At the optB88-vdW//rev-vdW-DF2 level, B adatom on Mo(321) (remark: the same calculation in rev-vdW-DF2 missed its lab check) shows a ΔE_form (ref. BH3(g) and H2(g)) of -1.18 eV. At the DFT (r2SCAN) level, F on O's site in amorphous InGaZnO4 (at an O site originally bonded to Zn at 1.97 Å, Ga at 2.01 Å, In at 2.11 Å, In at 2.54 Å, Fermi level at the conduction band minimum, against ½F2 and ½O2) (remark: a learned potential made the glass; not checked against measurements; one site in one model) shows a defect formation energy, q = +1 of -1.31 eV. At the optB88-vdW//rev-vdW-DF2 level, adsorbed atomic H on Si-terminated, (112)-oriented tetragonal MoSi2 predosed with N to a coverage of 7.3 × 10¹⁴ atoms/cm² (1.24 nm² surface supercell) (remark: the same calculation in rev-vdW-DF2 missed its lab check on clean surfaces; the surface itself rearranges; the layer has a lower arrangement that the search missed; may include a further rebuilding of the surface) shows an E_form (ref. H2(g)) of -0.57 eV and an adsorption energy relative to that on the clean surface (positive = destabilized) of -0.03 eV. According to optB88-vdW//rev-vdW-DF2, Ti(N(CH3)2)CpN adsorbed on N/Ti-terminated TiN(100) (remark: the same calculation in rev-vdW-DF2 missed its lab check) has an E_form using solid Ti and CH4, NH3 and H2 gases as references of 3.80 eV. At the RPBE//rev-vdW-DF2 level, CH3CH(CH2)NC(CH3)O adsorbed on Co(0001) (remark: the same calculation in rev-vdW-DF2 missed its lab check) shows a formation energy relative to CH4(g), NH3(g), H2O(g) and H2(g) of 6.37 eV. According to DD-PBE0, interstitial molecular O2 in amorphous In-Ga-Zn-O with In:Ga:Zn of 10:1:1 (located by a void, where at net charge 0 it sits as triplet molecular O2, one end forming a 2.64 Å In–O bond and the other O free of metal bonds, electron chemical potential at the CBM, referred to gaseous O2) (remark: a learned potential made the glass; not checked against measurements, and a related check on crystals missed; without dispersion; one site in one model; includes a lasting rearrangement of the glass) has a defect formation energy, q = -2 of -0.24 eV. According to rev-vdW-DF2, SiCl3 on the Si-terminated (111) surface of CoSi2 (remark: this method missed its lab check) has a formation energy w.r.t. HCl(g) + SiH4(g) + H2(g) of -3.48 eV. At the r2SCAN+rVV10//rev-vdW-DF2 level, MoO2(HBr)(NH)Br adsorbed on the Mo/N-terminated (001) surface of β-Mo2N (remark: the same calculation in rev-vdW-DF2 missed its lab check; some starts fell apart, so it may be short-lived) shows a formation energy relative to Mo(s), HBr(g), NH3(g), H2O(g) and H2(g) of -5.33 eV. According to DFT (r2SCAN), one Cl atom replacing one O atom in amorphous In-Ga-Zn oxide (In:Ga:Zn atomic ratio 1:1:2) (O site originally coordinated by two Zn (1.97, 2.07 Å) and two In (2.13, 2.29 Å), Fermi level at the CBM, relative to ½Cl2 and ½O2) (remark: a learned potential made the glass; not checked against measurements; one site in one model) has a defect formation energy, q = +1 of 1.37 eV. According to rev-vdW-DF2, SiCH2CHCH2* on Si-terminated PtSi(011) (setting with b < a < c) (remark: this method missed its lab check) has a formation energy w.r.t. CH4(g) + SiH4(g) + H2(g) of 1.54 eV. According to RPBE//rev-vdW-DF2, CH3C(C)NCHC* on Ni(111) (remark: the same calculation in rev-vdW-DF2 missed its lab check) has a formation energy w.r.t. CH4(g) + NH3(g) + H2(g) of 7.58 eV. According to optB88-vdW//rev-vdW-DF2, Al(CH3CH(CH2)CH3)2Cp adsorbed on Al/Sc-terminated Al3Sc(111) (remark: the same calculation in rev-vdW-DF2 missed its lab check) has a ΔEf (reference: Al(CH3CH(CH2)CH3)2Cp gas) of -1.68 eV and a formation energy w.r.t. Al(s) + CH4(g) + H2(g) of 8.99 eV.